Simulation summary

Calculations on Gd–Ge co-doped polar o-phase ZrO2 (Pca2_1) with Gd on 12.5% and Ge on 6.25% of cation sites, compensated by vacancies on 3.12% of O sites (no applied stress, random alloy modelled by one Zr26Gd4Ge2O62 SQS, single-domain, axis convention: 1 the longest axis, 3 parallel to P on the fluorite-referenced branch) with PBEsol (remark: not checked against measurements; the polar phase is strongly distorted) yield a piezoelectric constant d31 of 7.7 pm/V, a piezoelectric constant d32 of -2.9 pm/V, a piezoelectric constant d15 of 2.3 pm/V and a piezoelectric constant d24 of 15.0 pm/V.
Calculations on polar orthorhombic (Pca21) Hf0.5Zr0.5O2 with Ge on 6.25% of the cation sites and uncompensated vacancies on 3.12% of the O sites (stress-free, one quasi-random Hf15Zr15Ge2O62 cell, single domain, axis 1 the long one and 3 along the polarization as counted from fluorite) with r²SCAN+rVV10 (remark: not checked against measurements) yield a piezoelectric constant d31 of -5.0 pm/V, a piezoelectric constant d32 of -3.8 pm/V, a piezoelectric constant d15 of -9.2 pm/V and a piezoelectric constant d24 of 7.3 pm/V.
With r2SCAN, we obtain for polar o-Hf0.25Zr0.75O2 with 12.5% of the cations replaced by Gd and 3.12% of the O sites left vacant as compensation (no applied stress, random alloy modelled by one Zr21Hf7Gd4O62 SQS, single-domain, axis convention: 1 the longest axis, 3 parallel to P on the fluorite-referenced branch) (remark: not checked against measurements; the polar phase is strongly distorted; a more distorted form of the stress-free polar phase is lower; uncertain, as one strain is very soft; linear only in small strains) a piezoelectric constant d31 of -5.0 pm/V, a piezoelectric constant d32 of -2.7 pm/V, a piezoelectric constant d15 of -1.6 pm/V and a piezoelectric constant d24 of 16.3 pm/V.
Calculations on Sb-doped wurtzite GaN with Sb on 4.17% of cation sites (zero external stress, random alloy modelled by one Ga46Sb2N48 SQS, no domain walls) with HSE06 (remark: the same calculation in r2SCAN+rVV10 missed its lab check) yield a piezoelectric constant d31 of -1.1 pm/V and a piezoelectric constant d15 of -2.8 pm/V.
Calculations on polar o-Hf0.5Zr0.5O2 with 12.5% of the cations replaced by Yb and 3.12% of the O sites left vacant as compensation (no applied stress, random alloy modelled by one Hf14Zr14Yb4O62 SQS, single-domain, axis convention: 1 the longest axis, 3 parallel to P on the fluorite-referenced branch) with HSE06 (remark: not checked against measurements) yield a piezoelectric constant d31 of 1.5 pm/V, a piezoelectric constant d32 of -2.9 pm/V, a piezoelectric constant d15 of 3.2 pm/V and a piezoelectric constant d24 of 8.9 pm/V.
Calculations on polar orthorhombic (Pca21) Hf0.5Zr0.5O2 with V on 6.25% of the cation sites and N on 3.12% of the anion sites (stress-free, one quasi-random Hf15Zr15V2O62N2 cell, single domain, axis 1 the long one and 3 along the polarization as counted from fluorite) with PBEsol (remark: not checked against measurements) yield a piezoelectric constant d31 of -6.6 pm/V, a piezoelectric constant d32 of -2.7 pm/V, a piezoelectric constant d15 of -6.8 pm/V and a piezoelectric constant d24 of 8.3 pm/V.
Calculations on polar o-ZrO2 with 18.8% of the cations replaced by Gd and 4.69% of the O sites left vacant as compensation (no applied stress, random alloy modelled by one Zr26Gd6O61 SQS, single-domain, axis convention: 1 the longest axis, 3 parallel to P on the fluorite-referenced branch) with r2SCAN (remark: not checked against measurements; the polar phase is strongly distorted; a more distorted form of the stress-free polar phase is lower; linear only in small strains) yield a piezoelectric constant d31 of 0.9 pm/V, a piezoelectric constant d32 of -1.5 pm/V, a piezoelectric constant d15 of 2.7 pm/V and a piezoelectric constant d24 of 12.2 pm/V.
With r²SCAN+rVV10, we obtain for ZrO2:(Ba,W) in the polar Pca2₁ phase, on 6.25% and 6.25% of cation sites respectively (no applied stress, random alloy modelled by one Zr28Ba2W2O64 SQS, single-domain, axis convention: 1 the longest axis, 3 parallel to P on the fluorite-referenced branch) (remark: not checked against measurements; uncertain, as one strain is very soft) a piezoelectric constant d31 of -12.4 pm/V, a piezoelectric constant d32 of 3.3 pm/V, a piezoelectric constant d15 of -6.6 pm/V and a piezoelectric constant d24 of 25.3 pm/V.
Calculations on hafnium-doped wurtzite GaN (18.8% of the cation sites) with 6.25% compensating cation vacancies (zero external stress, random alloy modelled by one Ga36Hf9N48 SQS, no domain walls) with r2SCAN (remark: the same calculation in r2SCAN+rVV10 missed its lab check) yield a piezoelectric constant d31 of -2.6 pm/V and a piezoelectric constant d15 of -3.3 pm/V.
Calculations on polar o-ZrO2 with 12.5% of the cations replaced by Tm and 3.12% of the O sites left vacant as compensation (no applied stress, random alloy modelled by one Zr28Tm4O62 SQS, single-domain, axis convention: 1 the longest axis, 3 parallel to P on the fluorite-referenced branch) with LDA (remark: not checked against measurements; the polar phase is strongly distorted) yield a piezoelectric constant d31 of 4.0 pm/V, a piezoelectric constant d32 of -3.3 pm/V, a piezoelectric constant d15 of 1.5 pm/V and a piezoelectric constant d24 of 15.6 pm/V.
Calculations on polar o-ZrO2 with 9.38% of the cations replaced by Ca and 4.69% of the O sites left vacant as compensation (no applied stress, random alloy modelled by one Zr29Ca3O61 SQS, single-domain, axis convention: 1 the longest axis, 3 parallel to P on the fluorite-referenced branch) with r²SCAN+rVV10 (remark: not checked against measurements; the polar phase is strongly distorted; uncertain, as one strain is very soft) yield a piezoelectric constant d31 of 0.5 pm/V, a piezoelectric constant d32 of -2.5 pm/V, a piezoelectric constant d15 of 0.9 pm/V and a piezoelectric constant d24 of 12.8 pm/V.
With r2SCAN, we obtain for Be-doped wurtzite ZnO with Be on 50% of cation sites (zero external stress, random alloy modelled by one Zn24Be24O48 SQS, no domain walls) (remark: the same calculation in r2SCAN+rVV10 missed its lab check) a piezoelectric constant d31 of -2.4 pm/V and a piezoelectric constant d15 of -3.4 pm/V.
Calculations on Sb-doped wurtzite AlN with Sb on 33.3% of cation sites (zero external stress, random alloy modelled by one Al32Sb16N48 SQS, no domain walls) with r²SCAN+rVV10 (remark: this method missed its lab check; the gap is narrow, which makes responses unsure) yield a piezoelectric constant d31 of -0.4 pm/V and a piezoelectric constant d15 of -0.6 pm/V.
With HSE06, we obtain for polar o-ZrO2 with 12.5% of the cations replaced by Sc and 3.12% of the O sites left vacant as compensation (no applied stress, random alloy modelled by one Zr28Sc4O62 SQS, single-domain, axis convention: 1 the longest axis, 3 parallel to P on the fluorite-referenced branch) (remark: not checked against measurements; the polar phase is strongly distorted) a piezoelectric constant d31 of 1.8 pm/V, a piezoelectric constant d32 of -4.1 pm/V, a piezoelectric constant d15 of -0.7 pm/V and a piezoelectric constant d24 of 10.3 pm/V.
With r2SCAN, we obtain for Ti-alloyed polar Pca2₁ ZrO2 with Ti on 18.8% of cation sites (no applied stress, random alloy modelled by one Zr26Ti6O64 SQS, single-domain, axis convention: 1 the longest axis, 3 parallel to P on the fluorite-referenced branch) (remark: not checked against measurements; uncertain, as one strain is very soft) a piezoelectric constant d31 of -22.9 pm/V, a piezoelectric constant d32 of -3.4 pm/V, a piezoelectric constant d15 of -19.8 pm/V and a piezoelectric constant d24 of 7.0 pm/V.
With LDA, we obtain for polar o-ZrO2 with 18.8% of the cations replaced by Al and 4.69% of the O sites left vacant as compensation (no applied stress, random alloy modelled by one Zr26Al6O61 SQS, single-domain, axis convention: 1 the longest axis, 3 parallel to P on the fluorite-referenced branch) (remark: not checked against measurements; the polar phase is strongly distorted) a piezoelectric constant d31 of 4.5 pm/V, a piezoelectric constant d32 of -3.0 pm/V, a piezoelectric constant d15 of 4.5 pm/V and a piezoelectric constant d24 of 25.1 pm/V.
Calculations on Gd–Ge co-doped polar o-phase ZrO2 (Pca2_1) with Gd on 6.25% and Ge on 3.12% of cation sites, compensated by vacancies on 1.56% of O sites (no applied stress, random alloy modelled by one Zr29Gd2GeO63 SQS, single-domain, axis convention: 1 the longest axis, 3 parallel to P on the fluorite-referenced branch) with LDA (remark: not checked against measurements) yield a piezoelectric constant d31 of 0.0 pm/V, a piezoelectric constant d32 of -2.9 pm/V, a piezoelectric constant d15 of 1.4 pm/V and a piezoelectric constant d24 of 11.5 pm/V.
With r²SCAN+rVV10, we obtain for (Li, Nb)-codoped w-GaN with Li on 12.5% and Nb on 12.5% of cation sites (zero external stress, random alloy modelled by one Ga36Li6Nb6N48 SQS, no domain walls) (remark: this method missed its lab check; the gap is narrow, which makes responses unsure) a piezoelectric constant d31 of -1.7 pm/V and a piezoelectric constant d15 of -2.5 pm/V.
With HSE06, we obtain for polar o-ZrO2 with 12.5% of the cations replaced by La and 3.12% of the O sites left vacant as compensation (no applied stress, random alloy modelled by one Zr28La4O62 SQS, single-domain, axis convention: 1 the longest axis, 3 parallel to P on the fluorite-referenced branch) (remark: not checked against measurements; the polar phase is strongly distorted) a piezoelectric constant d31 of -1.9 pm/V, a piezoelectric constant d32 of -1.4 pm/V, a piezoelectric constant d15 of 0.1 pm/V and a piezoelectric constant d24 of 9.5 pm/V.
With r²SCAN+rVV10, we obtain for Hf0.5Zr0.5O2:(Al,Nb) in the polar Pca2₁ phase, on 12.5% and 12.5% of cation sites respectively (no applied stress, random alloy modelled by one Hf12Zr12Al4Nb4O64 SQS, single-domain, axis convention: 1 the longest axis, 3 parallel to P on the fluorite-referenced branch) (remark: not checked against measurements; uncertain, as one strain is very soft) a piezoelectric constant d31 of -14.8 pm/V, a piezoelectric constant d32 of -1.3 pm/V, a piezoelectric constant d15 of -12.4 pm/V and a piezoelectric constant d24 of 5.5 pm/V.
Calculations on La–Gd co-doped polar o-phase ZrO2 (Pca2_1) with La on 6.25% and Gd on 6.25% of cation sites, compensated by vacancies on 3.12% of O sites (no applied stress, random alloy modelled by one Zr28La2Gd2O62 SQS, single-domain, axis convention: 1 the longest axis, 3 parallel to P on the fluorite-referenced branch) with HSE06 (remark: not checked against measurements; the polar phase is strongly distorted; uncertain, as one strain is very soft) yield a piezoelectric constant d31 of 2.8 pm/V, a piezoelectric constant d32 of -3.0 pm/V, a piezoelectric constant d15 of 2.8 pm/V and a piezoelectric constant d24 of 15.0 pm/V.
Calculations on strontium-substituted ZrO2 in the ferroelectric o-phase (Pca21) with a cation doping level of 6.25%, a compensating vacancy concentration of 3.12% of O sites and sequential dopant filling of adjacent (001) cation layers (unstressed Zr30Sr2O62 supercell, single-domain, long axis labelled 1, positive 3 along the polarization relative to the fluorite parent phase) with LDA (remark: not checked against measurements) yield a piezoelectric constant d31 of 5.1 pm/V, a piezoelectric constant d32 of -8.5 pm/V, a piezoelectric constant d15 of 1.3 pm/V and a piezoelectric constant d24 of 10.3 pm/V.
Calculations on wurtzite Al0.67Sc0.33N with Be on 8.33% of the cation sites and O on 8.33% of the anion sites (stress-free, one quasi-random Al28Sc16Be4N44O4 cell, single domain) with r2SCAN (remark: the same calculation in r2SCAN+rVV10 missed its lab check; uncertain, as one strain is very soft) yield a piezoelectric constant d31 of -7.0 pm/V and a piezoelectric constant d15 of -2.0 pm/V.
Calculations on wurtzite Al0.67Sc0.33N with Hf on 12.5% of the cation sites and compensating vacancies on 4.17% of the cation sites (stress-free, one quasi-random Al24Sc16Hf6N48 cell, single domain) with HSE06 (remark: the same calculation in r2SCAN+rVV10 missed its lab check) yield a piezoelectric constant d31 of -15.6 pm/V and a piezoelectric constant d15 of -0.9 pm/V.